Co$_7$AlSi$_8$ [P1, #1], pair in the middle configuration
functional: PET-OMat-S (machine-learned potential)
interaction energy of the pair (negative for attraction): 0.348 eV

Be$_{25}$As$_2$Te$_{27}$ [Imm2, #44], pair in the middle configuration
functional: PBEsol
remark: doubtful
interaction energy of the pair (negative for attraction): -0.179 eV

Al$_5$SiAs$_2$Sb$_4$ [P1, #1], close dopant pair
functional: PBEsol
remark: doubtful: the reference from which the result counts may be unsound
interaction energy of the pair (negative for attraction): 0.022 eV

Al$_3$PtIr$_{14}$ [Pm, #6], close dopant pair
functional: PET-OMat-S (machine-learned potential)
interaction energy of the pair (negative for attraction): 0.123 eV

FeIr3Ag2Rh10 [P4mm], middle pair
functional: PET-OMat-S (machine-learned potential)
interaction energy of the pair (negative for attraction): 0.366 eV

ordered Ga$_{3.5}$Al$_{3.5}$O$_6$F [P-1, #2], pair in the middle configuration
functional: SevenNet-l3i5 (machine-learned potential)
interaction energy of the pair (negative for attraction): -0.012 eV

Mn$_3$Ag$_3$Na$_3$Te$_5$S [P3, #143], dopants far apart
functional: r2SCANh
remark: not the ground state; doubtful: it includes the strain energy of another functional's geometry
interaction energy of the pair (negative for attraction): -0.041 eV

Nb$_2$SnZr$_7$C$_4$N$_6$ [P1, #1], close dopant pair
functional: SG4
remark: doubtful: it includes the strain energy of another functional's geometry
interaction energy of the pair (negative for attraction): -0.095 eV

Mo$_{10}$Zr$_{10}$B$_2$C$_{13}$ [P1, #1], dopants far apart
functional: PET-OMat-S (machine-learned potential)
remark: doubtful: the cells may differ in a second way, such as a distortion that only some of them made, so their differences needn't come from the stated change
interaction energy of the pair (negative for attraction): 0.332 eV

Ag9PdCu6 [C2/m], far pair
functional: r2SCAN+SOC
remark: doubtful: it includes the strain energy of another functional's geometry
interaction energy of the pair (negative for attraction): -0.008 eV

Ga$_6$AuCu$_5$Mn$_6$ [P-62m, #189], dopants far apart
functional: MACE-MPA-0 (machine-learned potential)
interaction energy of the pair (negative for attraction): 0.004 eV

Zn$_2$Pt$_4$Sc$_7$Zr [Cm, #8], pair in the middle configuration
functional: HSE06
remark: doubtful: it includes the strain energy of another functional's geometry
interaction energy of the pair (negative for attraction): -0.202 eV

GaZn$_7$Ag$_3$Sr$_3$ [P1, #1], close dopant pair
functional: PBEsol
remark: doubtful: the reference from which the result counts may be unsound
interaction energy of the pair (negative for attraction): 0.035 eV

CdCu5As2S6Se2 [P1], middle pair
functional: HISS
remark: doubtful: it includes the strain energy of another functional's geometry
interaction energy of the pair (negative for attraction): -0.288 eV

CaSb7Te6 [R3m], far pair
functional: PBEsol
interaction energy of the pair (negative for attraction): 1.791 eV

Mo$_{15}$Sr [R-3m, #166], close dopant pair
functional: PET-OMat-S (machine-learned potential)
interaction energy of the pair (negative for attraction): -0.792 eV

Pd$_6$Y$_2$PS$_7$ [Cm, #8], close dopant pair
functional: HSE06
remark: doubtful: it includes the strain energy of another functional's geometry
interaction energy of the pair (negative for attraction): -0.009 eV

Sr9YAg4Zn2 [P1], close pair
functional: PET-MAD-S 1.6 (machine-learned potential)
interaction energy of the pair (negative for attraction): -0.233 eV

Mo$_{10}$B$_5$C [P2, #3], close dopant pair
functional: PBEsol
remark: doubtful: the cell, or its vacuum, may be too small for this result
interaction energy of the pair (negative for attraction): -0.400 eV

Al$_4$BaSeS$_6$ [Pm, #6], close dopant pair
functional: r2SCAN+SOC
remark: doubtful: it includes the strain energy of another functional's geometry
interaction energy of the pair (negative for attraction): 0.006 eV

ordered Ag$_2$Cu$_2$TiSe$_{0.5}$S$_{3.5}$ [Cm, #8], dopants far apart
functional: vdW-DF3-opt1
remark: doubtful: it includes the strain energy of another functional's geometry
interaction energy of the pair (negative for attraction): -0.008 eV

Be$_{13}$AsTe$_{12}$ [P1, #1], dopants far apart
functional: rVV10
remark: doubtful
interaction energy of the pair (negative for attraction): 0.003 eV

V$_2$Lu$_2$SeO$_7$ [P1, #1], pair in the middle configuration
functional: PBEsol
interaction energy of the pair (negative for attraction): -1.294 eV

Sn$_5$Au$_3$Ni$_3$La$_3$Sb [P2, #3], dopants far apart
functional: HSE06
remark: doubtful: it includes the strain energy of another functional's geometry
interaction energy of the pair (negative for attraction): 0.040 eV